DFT results

Mo³⁺ in Cs$_2$NaInBr$_6$ at P = 3 GPa / our DFT code and PySCF (periodic CASCI) / ²E energy above the ground state 1.106 eV / Franck–Condon excitation energy of the ⁴T_2 state 2.433 eV / Stokes shift of the ⁴T_2 emission 0.456 eV / photon energy of the emitted light 1.106 eV
Cr³⁺ in Rb$_2$NaScF$_6$ at P = 3 GPa / VASP and PySCF (embedded CASSCF) / ²E energy above the ground state 2.443 eV / Franck–Condon excitation energy of the ⁴T_2 state 1.803 eV / photon energy of the emitted light 1.485 eV
Cr³⁺ in Rb$_2$KGaF$_6$ at P = 2 GPa / our DFT code and PySCF (periodic CASCI) / ²E energy above the ground state 1.966 eV / Franck–Condon excitation energy of the ⁴T_2 state 1.893 eV / photon energy of the emitted light 1.498 eV
Cr³⁺ in K$_2$NaScF$_6$ at P = 8 GPa / VASP and PySCF (embedded CASSCF) / ²E energy above the ground state 2.441 eV / Stokes shift of the ⁴T_2 emission 0.291 eV / photon energy of the emitted light 1.669 eV
Rb$_2$LiInF$_6$ doped with trivalent chromium / our DFT code and PySCF (periodic CASCI) / ²E energy above the ground state 1.943 eV / Franck–Condon excitation energy of the ⁴T_2 state 1.813 eV / photon energy of the emitted light 1.340 eV
Cr³⁺ in Cs$_2$NaInCl$_6$ at P = 1 GPa / our DFT code and PySCF (periodic CASCI) / ²E energy above the ground state 1.679 eV / Franck–Condon excitation energy of the ⁴T_2 state 1.423 eV / photon energy of the emitted light 1.068 eV
K2NaAlF6:Cr³⁺ at 4 GPa / our DFT code and PySCF (cRPA) / ²E energy above the ground state 1.549 eV / Stokes shift of the ⁴T_2 emission 0.255 eV / photon energy of the emitted light 1.549 eV
Rb2NaAlCl6:Cr³⁺ at 6 GPa / our DFT code and PySCF (periodic CASCI) / ²E energy above the ground state 1.644 eV / Stokes shift of the ⁴T_2 emission 0.299 eV / photon energy of the emitted light 1.391 eV
Mn⁴⁺ in Rb$_2$SiF$_6$ compressed to 6 GPa / our DFT code and PySCF (periodic CASCI) / ²E energy above the ground state 1.797 eV / Stokes shift of the ⁴T_2 emission 0.405 eV / photon energy of the emitted light 1.797 eV
Cs$_2$NaYF$_6$ doped with trivalent chromium / our DFT code and PySCF (periodic CASCI) / ²E energy above the ground state 1.956 eV / Stokes shift of the ⁴T_2 emission 0.643 eV / photon energy of the emitted light 1.253 eV
Cr³⁺ in Cs$_2$LiScBr$_6$ at P = 2.5 GPa / our DFT code and PySCF (cRPA) / ²E energy above the ground state 1.155 eV / Stokes shift of the ⁴T_2 emission 0.142 eV / photon energy of the emitted light 0.8703 eV